Calculated properties

r2SCAN ΔSCF on r2SCAN+rVV10 geometries gives a C atom (bonded to 3 H and C; one of 5 alike) of intact adsorbed Ta(OEt)5 on α-cristobalite SiO2(101) with 4.9 Q³ silanols/nm² (adsorption density 0.61 nm⁻²) (remark: not checked against measurements) a core-level C 1s binding-energy shift (relative to C bonded to 3 H and C in gaseous Ta(OEt)5) of -0.32 eV, an initial-state part of the C 1s shift (relative to C bonded to 3 H and C in gaseous Ta(OEt)5) of 0.39 eV and a final-state (screening) part of the C 1s shift (relative to C bonded to 3 H and C in gaseous Ta(OEt)5) of -0.71 eV.

r2SCAN ΔSCF on r2SCAN+rVV10 geometries predicts that a C atom (in C2H6Al; bonded to 3 H and Al; one of 2 alike) of reacted AlMe3 (split into C2H6Al (on F) and CH3 (on Al)) on non-crystalline Al2O3 carrying 7.2 fluorine atoms per nm² of surface (adsorption density 0.90 nm⁻²) (remark: not checked against measurements; one small patch, and a learned potential made the glass; the surface is metastable, as it has a lower form; other products may be lower) has a ΔEB(C 1s) relative to gaseous Me3Al (reference C bound to 3 H and Al) of 0.31 eV, an initial-state C 1s CLS (ref.: C bonded to 3 H and Al in gas-phase TMA, AlMe3) of 1.18 eV and a final-state (screening) part of the C 1s shift (relative to C bonded to 3 H and Al in gaseous AlMe3) of -0.87 eV.